Computed values

Crystal; Space group; System; Theory; Result
In2PdY3; P-3m1; -; HSE06 hybrid DFT; formation energy -0.71 eV per atom
LuYLi6As4; C2/m; +3% biaxial strain in the (100) plane, other dimensions held; HSE06 hybrid DFT; "computed smallest direct gap 0.709 eV; energy relative to the unstrained cell 14.44 meV/atom; mean in-plane stress, positive in tension 4.230 GPa"
NiTiGe; P-62m; on the lattice of TiPdGe; r²SCAN+rVV10; density of states within about 0.2 eV of the Fermi level 0.615 states/eV per atom
AlGa2Ta; I4/mmm; -; DFT-LDA; formation energy -0.24 eV per atom